Simulation summary

Crystal & Symmetry & Case & Method & Remark & Result \\
\hline
Ge-I & - & point defect Mn_Ge, atoms exchanged with reservoirs of the pure elements & HSE06 & an unsure finite-size correction; not converged with the cell's size; a hybrid suits this metal reservoir poorly; not checked against measurements & formation energy E_f of the defect with charge 0 for a Fermi level at the top of the valence band 1.09 eV \\
reaction H₂O + SiH(GeH₃)₃ → SiH(OH)(GeH₃)₂ + GeH₄ in aqueous solution & - & undissociated species, c = 1 mol/L, pure H2O as implicit solvent only & DLPNO-CCSD(T)/CBS//B3LYP-D4 plus ωB97M-V/SMD solvation & checked against only a few measurements & Gibbs free energy of reaction at 25 °C -44.1 kJ mol⁻¹ \\
clean Ru(0001) & - & reaction AcOH → C2H3O2* + H* (by C-H scission; AcOH = acetic acid), slab cell with a surface area of 1.01 nm² & RPBE//r2SCAN+rVV10 & not checked against measurements & annealed-surface reaction energy, separated reactants to adsorbed products 0.05 eV \\
bare Co(0001) & - & surface Co atom (bonded to 9 Co, and to Cl of the adsorbate; 0.1 Å above the adsorbate-free surface's top heavy atom; one of 7 alike) beside reacted Si2Cl6 (split into Cl3Si2 (on Co) and 3 × Cl (on Co)), coverage 1.19 per nm² & r2SCAN ΔSCF on r2SCAN+rVV10 geometries & its lab check passed, but had no case like this; other products may be lower; about the mean of a spin-split line & ΔBE(Co 2p3/2) vs. the substrate peak -0.20 eV; Co 2p3/2 CLS in the initial-state approximation, relative to the substrate peak -0.09 eV; core-hole screening contribution to the Co 2p3/2 BE shift relative to the substrate signal -0.11 eV \\
Re-substituted 2H-MoSe₂ (P63/mmc, 3.12% of Mo replaced, N_Re = 5.0×10²⁰ cm⁻³) & - & bulk layered crystal, periodic array of neutral dopants, at the undoped r2SCAN+rVV10 lattice, site symmetry -6m2 & r2SCAN+rVV10 & not checked against measurements & average distance from Re to its nearest neighbors 2.511 Å; displacement of the Re atom from its ideal lattice site 0.00 Å; mean NN distance d_NN of the replaced atom (undoped host) 2.530 Å \\
Ti & P63/mmc & randomly placed interstitial H atoms, 6.2 per 100 lattice sites & r2SCAN on PBEsol geometries & - & DOS at E_F 0.93 states/(eV atom) \\
a free-standing (101) film of 6 cation layers cut from tetragonal (P42/nmc) HfO2 & - & indexed on a 3.6 × 3.6 × 5.2 Å cell, bare & r2SCAN+rVV10 & not checked against measurements; the k-mesh can miss a band edge & electron affinity from the bulk CBM, averaged over both surfaces 2.48 eV \\
TiN(100) (clean surface) & - & MoCl5 adsorbed on a full inhibitor layer of 3-hexyne (bound by hexyne → C6H9* + ½ H2; 2.8 per nm²), slab cell with a surface area of 1.78 nm² & transition-state theory on rev-vdW-DF2//r2SCAN+rVV10 & not checked against measurements; with estimated vibrations & Arrhenius parameter E_a of molecular desorption at 400 °C 1.89 eV; log10 of the rate constant for non-dissociative desorption in s⁻¹ at 250 °C 1.0; log10 of the rate constant for non-dissociative desorption in s⁻¹ at 400 °C 5.1; log10 of the rate constant for non-dissociative desorption in s⁻¹ at 550 °C 7.7 \\
solution-phase reaction HF + [SiO₂F(OH)]²⁻ → H₂O + [SiO₂F₂]²⁻ (solvent: water) & - & - & LC-ωPBE-D3(BJ)/SMD//B3LYP-D4 with no outer waters & not checked against measurements, and ωB97M-V/SMD's mean absolute error on binding constants is 8.1 log units & decimal logarithm of the equilibrium constant K at 25 °C 9.2 \\
amorphous Al2O3 with 7.2 OH per nm² & - & reaction O-H* + WF6 → O-WF5* + HF at a full inhibitor layer of bis(dimethylamino)dimethylsilane (bound by SiMe2(NMe2)2 + H* → SiC4H12N* + C2H7N; 1.8 per nm²), less one molecule per cell,, 1.11 nm² cell & r2SCAN+rVV10 & one patch of a glass that a learned potential made; the slab has a lower form & transition-state H–F distance (reacting atoms) 1.14 Å; transition-state W–O distance (reacting atoms) 1.93 Å; transition-state O–H distance (reacting atoms) 1.21 Å; transition-state W–F distance (reacting atoms) 2.24 Å \\
the reaction SiH2OH* → SiH2* + OH* on Si-terminated Mo3Si(110) & - & - & rev-vdW-DF2 & this method missed its lab check & activation energy (E_a) relative to the adsorbed reactant state 0.27 eV \\
SiCl4 adsorbed on Si(111), with one OH on each top Si atom & - & coverage 0.87 per nm², intact & r2SCAN+rVV10 & an idealized termination & surface deformation energy 0.00 eV; deformation energy of the adsorbate 0.00 eV; adsorbate-slab interaction energy, excluding deformation energies -0.34 eV; non-local dispersion part of the adsorption energy -0.22 eV; ZPE change on adsorption 0.01 eV; ω_max of the adsorbate (harmonic) 613 cm^-1 \\
gas-phase formation of Pt(CH₂CHCH₂)(SiH₃) and CH₃CHCH₂ from Pt(CH₂CHCH₂)₂ and SiH₄ by silylation & - & - & ωB97X-D3(BJ) & - & new Pt–Si bond length in the first product 2.33 Å; Mayer bond order (MBO) of the newly formed Pt–Si bond in the first product 1.01; charge on Pt in the first product from Hirshfeld population analysis 0.17 e; length of the new hydrogen–carbon bond in the second reaction product 1.10 Å; Mayer bond order of the new H-C bond in the second product 0.96 \\
clean W(110) & - & reaction Mo(CO)6 → Mo(CO)5* + CO* at a full inhibitor layer of acetylacetone (enol) (bound by Hacac → C5H7O2* + ½ H2; 2.7 per nm²), slab cell with a surface area of 1.48 nm² & rev-vdW-DF2//r2SCAN+rVV10 & not checked against measurements; from a constrained structure, not a true saddle; other bonds change too; the inhibitors move aside, over an unknown barrier; the top may be a constrained point on the way into the layer & apparent barrier (transition state vs. separated reactants) 1.95 eV; E_TS(inhibited) − E_TS(uninhibited), each at its best site 6.79 eV \\
amorphous InGaZnO₄ with a low mass density of 5.24 g cm⁻³ & - & In atom (bonded to 5 O; 3.52 Å from the defect) at an O vacancy holding one H (charge -1; as H on metal; the missing O was bonded to 2 In and 1 Ga; nearest metals Ga at 1.8 Å, In at 2.2 Å, In at 2.5 Å, Ga at 3.2 Å and In at 3.5 Å) & HSE06 on r2SCAN geometries & such values missed their lab check, which had only other elements; a learned potential made the glass; metals trap two of the electrons, and in HSE06 such forms are almost never as stable as charge +1; includes a lasting rearrangement of the glass; the sign means little, as η is near 1 & nuclear quadrupole interaction constant C_Q(¹¹⁵In) 178 MHz \\
gaseous BHCl2 & - & name: dichloroborane & B2GP-PLYP-D3(BJ)//ωB97X-D3(BJ) & - & ionisation energy (vertical) 11.87 eV; IP_ad 11.28 eV \\
aqueous cleavage of the Al-O bond of Al(OH)2(H2O)-OSi(OH)3 (a cluster model of a silicate of Al) by HF2⁻ with NH4⁺ & - & reactants plus 3 explicit H2O, preformed etchant complex conc. 1 M, incoming group attaches to the metal first & LC-ωPBE-D3(BJ)/SMD//B3LYP-D4 & this method missed its lab check; the metal has fewer neighbors than in many solids, so may react far more easily than its film; the metal may hold too few waters; ωB97M-V's barriers on metals are below measured ones; forms with a further bridge, which can be much lower, were left out & Gibbs energy of activation at 25 °C taken as the largest increase from the reactants or any preceding minimum 54.8 kJ mol⁻¹; log10 of the per-bond transition state theory rate in s⁻¹ at 25 °C with 1 M preformed etchant complex 3.2 \\
bare m-ZrO₂(-111) surface & - & surface O atom (bonded to 2 Zr, and to Si of the adsorbate; 0.1 Å above the adsorbate-free surface's top heavy atom) beside reacted SiHCl3 (split into Cl2HSi (on O and Zr) and Cl (on Zr)), coverage = 0.75/nm2 & HSE06 ΔSCF on r2SCAN+rVV10 geometries & its lab check passed, but had no case like this; other products may be lower & binding energy E_b of the oxygen 1s level with respect to the vacuum level of the surface without adsorbates (calibrated to one measured line) 536.69 eV; ΔBE(O 1s) vs. the substrate peak 1.52 eV \\
Zr₅Sb₃As & #193 & r2SCAN-relaxed structure & HSE06 & - & areal ballistic conductance for transport normal to the (0001) plane 0.479 ×10¹⁵ S/m²; areal ballistic conductance for transport normal to the (10-10) plane 0.368 ×10¹⁵ S/m²; areal ballistic conductance for transport normal to the (11-20) plane 0.373 ×10¹⁵ S/m²; areal ballistic conductance for transport normal to the (10-11) plane 0.452 ×10¹⁵ S/m² \\
clean (010)-oriented NiSi surface (Pnma convention, b shorter than a and c) & - & C atom (bonded to H and 2 C, and to Si of the surface) of intact adsorbed thiophene, coverage = 0.89/nm2 & PBEsol ΔSCF on r2SCAN+rVV10 geometries & not checked against measurements; the thin slab distorts; the surface is metastable, as it has a lower form & core-level C 1s binding-energy shift (relative to C bonded to H and 2 C in gaseous thiophene, after adding the adsorbate-free surface's work function) -1.22 eV \\
bare Cu(111) & - & reaction Mo(MeCp)(CO)2(NO) → C8H6MoNO3* + H* (by C-H scission; Mo(MeCp)(CO)2(NO) = dicarbonyl(methylcyclopentadienyl)(nitrosyl)molybdenum), 0.88 nm² cell & r2SCAN+rVV10 & this method missed its lab check on barriers; a lower path may exist & surface reaction barrier starting from the adsorbed state 1.54 eV; apparent barrier (transition state vs. separated reactants) 0.26 eV \\
dissociative electron ionisation of an isolated SFCl molecule into SF⁺, atomic chlorine and 2 outgoing electrons & - & - & B2GP-PLYP-D3(BJ)//ωB97X-D3(BJ) & not checked against measurements & 0 K thermochemical limit for the reaction 12.73 eV \\
SiGe (F-43m) at a substitutional B doping level of 2.2×10²⁰ cm⁻³ (Si-site dopant fraction x = 0.926%) & - & ordered alloy, periodically repeated neutral dopants, lattice constants fixed at the undoped r2SCAN values, no SOC & LAK on r2SCAN geometries & not checked against measurements & dopant-induced VB edge shift (host-core reference) 0.029 eV; Bloch character retained by the valence band edge 99 %; fraction of the valence band edge state on boron 0.7 %; change in CBM energy due to doping, with the host atom cores as reference 0.019 eV; remaining spectral weight at the bottom of the conduction band 100 %; boron character of the conduction band edge 0.1 % \\
α-cristobalite SiO2(101) with 4.9 single silanols per nm² & - & reaction O-Sn(NMe2)3* + O → O-Sn(NMe2)2(NMeCH2)* + OH (hydrogen abstraction by a radical; following O-H* + Sn(NMe2)4 → O-Sn(NMe2)3* + HNMe2; the grafted Sn is bonded to one O of the surface), 1.63 nm² cell & r2SCAN+rVV10 & not checked against measurements; other bonds change too & reaction energy after desorption of the gaseous product, relative to the separated reactants -1.12 eV \\